Calculations on a Ga atom (bonded to 4 O; 3.35 Å from the defect) at an O vacancy (charge +2; the missing O was bonded to 2 In and 1 Zn; nearest metals In at 1.9 Å, In at 2.3 Å, Zn at 2.4 Å, Ga at 3.4 Å and Ga at 3.5 Å) in amorphous InGaZnO4 with r²SCAN (remark: such values missed their lab check; a learned potential made the glass; includes a lasting rearrangement of the glass) yield a C_Q(⁷¹Ga) of -18.0 MHz and an electric-field-gradient (EFG) asymmetry η of 0.81.
With ωB97M-V//r²SCAN+rVV10, we obtain for MeNH2 adsorbed on β-Si3N4(0001) with 6.0 NH2 and 6.0 NH per nm² (coverage 0.67 per nm², intact) (remark: not checked against measurements) an adsorption energy E_ads (negative = exothermic) of -0.34 eV.
Calculations on the reaction ScCp3(g) + 6 [AlH(CH3)2]2(g) → Al3Sc(s) + 3 AlCp(g) + 6 Al(CH3)3(g) + 3 H2(g) + 6 CH4(g) with r²SCAN+rVV10//rev-vdW-DF2 (remark: this method missed its lab check, putting depositions too far uphill) yield an E_elec(products) − E_elec(reactants) of 4.67 eV, a free energy change of the reaction at 200 °C, 1 bar of each gas of -2.32 eV, a free energy change of the reaction at 300 °C, 1 bar of each gas of -3.75 eV and a free energy change of the reaction at 400 °C, 1 bar of each gas of -5.15 eV.
With r²SCAN-D4//ωB97X-D3(BJ), we obtain for the gas-phase dissociative electron attachment e⁻ + GaMe2(SiCl3) → GaMe(SiCl3) + CH3⁻ (remark: not checked against measurements) a thermochemical threshold E_th(0 K) of 3.05 eV.
With rev-vdW-DF2, we obtain for NbBr4(ads) on NbSi2(10-12) with Si termination (remark: this method missed its lab check) an E_ads (negative if bound) of -3.36 eV and a reaction energy of formation from solid niobium, gaseous HBr and gaseous H2 of -5.94 eV.
Calculations on a P atom (bonded to 3 O and C) of intact adsorbed BuPO3H2 on hydroxylated monoclinic HfO2(-111), with 2.3 terminal OH and 2.3 bridging OH per nm² (coverage 0.76 per nm²) with r²SCAN on r²SCAN+rVV10 geometries (remark: at best metastable, as a reacted form is lower) yield an atoms-in-molecules (AIM) charge on P in the ground state of 3.52 e, an atoms-in-molecules (AIM) charge on P with the core vacancy present and its charge counted of 2.83 e and a ΔN_Bader of the adsorbate (core-hole state minus ground state, overestimates charge transfer) of 0.16.
Calculations on P-doped Si3Ge (P-4m2, 0.694% of Si sites substituted, 2.5×10²⁰ cm⁻³) (ordered alloy, periodic array of neutral dopants, site beside 4 Si, at the undoped r2SCAN lattice, site symmetry -42m, no spin-orbit coupling) with LAK on r²SCAN geometries (remark: not checked against measurements; another form is close in energy, and other methods may prefer it) yield a number of conduction-band electrons per donor of 1.
Calculations on gaseous AlMe(NMe2)⁻ (singlet, anion of: (dimethylamido)(methyl)aluminium) with ωB97X-D3(BJ) yield a Hirshfeld charge q(Al) of -0.18 e, a methyl ligand Hirshfeld charge q(Me) of -0.38 e and a sum of Hirshfeld atomic charges in the dimethylamido ligand of -0.44 e.
With r²SCAN-D4//ωB97X-D3(BJ), we obtain for gaseous GeBrI (name: bromoiodogermylene) (remark: this method's mean absolute error is over its lab check's limit) a vertical ionization potential of 9.21 eV.
With PBEsol ΔSCF on r²SCAN+rVV10 geometries, we obtain for a surface W atom (bonded to 10 W, and to 2 O and Mo of the adsorbate; 0.1 Å above the adsorbate-free surface's top heavy atom) beside intact adsorbed MoO2Cl2 on clean W(110) surface (coverage 0.88 per nm²) (remark: its lab check passed, but had no case like this; partly dissociated, with a bond stretched by over 18%; at best metastable, as a reacted form is lower) a W 4f7/2 core-electron binding energy (CEBE) from E_F on a scale anchored to one measured line of 31.62 eV and a binding energy offset of the tungsten 4f7/2 photoemission peak from the substrate's own peak of 0.22 eV.
Calculations on SiH2I2 adsorbed on H-capped silicon (100)-(2×1) surface, one H on each atom of the dimers (1.18 nm² cell) with transition-state theory on optB88-vdW//r²SCAN+rVV10 (remark: not checked against measurements) yield a log10 of the first-order rate constant for molecular desorption in s⁻¹ at 150 °C of 12.2.
With HSE06 ΔSCF on r²SCAN+rVV10 geometries, we obtain for an N atom (bonded to 3 C; one of 2 alike) of intact adsorbed 1,3-dimethylimidazol-2-ylidene on Si0.5Ge0.5(100)-2×1 with 1 ML of H (one on every dimer atom) (coverage 0.82 per nm²) (remark: one random arrangement of the alloy; at best metastable, as a reacted form is lower; a bond of the surface opens; less sure, as electrons probably drifted into a level that the hole pulls down) a N 1s core-level binding energy (CLBE, from the surface's pre-adsorption vacuum level, aligned to one measured peak) of 406.65 eV.
Calculations on gaseous AlCl(OiPr) (name: chloro(isopropoxo)aluminium) with ωB97M-V without VV10//ωB97X-D3(BJ) yield a total dipole moment of 1.22 D.
Calculations on the anti-phase boundary on the (110) plane in SiC in F-43m, cubic (after sliding sideways from the ideal structure, repeated every 30 Å) with TASK on r²SCAN geometries (remark: not checked against measurements; a shift away from the gap comes only from the repetition; not converged with the faults' spacing) yield a theoretical band gap reduction of 0.968 eV, a ΔE_VBM (E_VBM minus that of the perfect crystal) of 0.992 eV and a ΔE_c relative to the perfect crystal (positive = higher in energy) of 0.024 eV.
With transition-state theory on optB88-vdW//r²SCAN+rVV10, we obtain for the reaction pyrrole → NC4H4* + H* (by N-H scission, opening one of the surface's Si-O bonds) on methylated a-SiO2 representing SiOCH, with surface densities of 2.8 nm⁻² for Si-CH3 and 1.4 nm⁻² for OH (1.45 nm² cell, gas at 10 Pa) (remark: r2SCAN+rVV10 missed its lab check on sticking probabilities; one patch of a glass that a learned potential made; the product can fall back, so it assumes a further step that takes 1 s; the slab may have a lower form; with estimated vibrations) a common logarithm of the net per-site reaction rate in s⁻¹ at 150 °C, competition from other reactions ignored of -25.1, a common logarithm of the net per-site reaction rate in s⁻¹ at 250 °C, competition from other reactions ignored of -22.8, a common logarithm of the net per-site reaction rate in s⁻¹ at 350 °C, competition from other reactions ignored of -21.3 and a common logarithm of the net per-site reaction rate in s⁻¹ at 450 °C, competition from other reactions ignored of -20.2.
With PBE0-D3(BJ)//ωB97X-D3(BJ), we obtain for the gas-phase dissociative electron attachment e⁻ + W(CO)4(NCMe) → W(CO)3(NCMe)⁻ + CO (NCMe: acetonitrile) (remark: not checked against measurements) a thermochemical threshold E_th(0 K) of 0.29 eV.